When Cs₄TiSnCl₁₂ (space group P4/mmm, No. 123) is calculated with PBEsol, the conduction-band effective mass is 3.22 m_e.
When Mo₂SSe₃ (space group P-3m1, No. 164) (+1.5% biaxial strain in the (0001) plane, other dimensions held) is calculated with r2SCAN+D3(BJ), the conduction-band effective mass is 0.64 m_e.
When GeSn₃O₈ (space group Immm, No. 71) is calculated with PBEsol, the conduction-band effective mass is 0.19 m_e.
We ran rev-vdW-DF2 on ZrTi2S6 (space group P-3m1) (on the lattice of ZrSn2S6) (remark: doubtful) and found that its conduction-band effective mass is 0.43 m_e.
We ran WC on Al₃InN₄ (space group Pm-3m, No. 221) and found that its conduction-band effective mass is 0.37 m_e.
When ScGaO₃ (space group R-3, No. 148) (on the lattice of InGaO3) is calculated with LDA, the conduction-band effective mass is 0.50 m_e.
When orthorhombic MgSiN2 (space group Pna21) (+3% uniaxial strain along [100]) is calculated with PBEsol, the conduction-band effective mass is 0.35 m_e.
We ran LDA on InGa3S4 (space group P3m1) and found that its conduction-band effective mass is 0.55 m_e.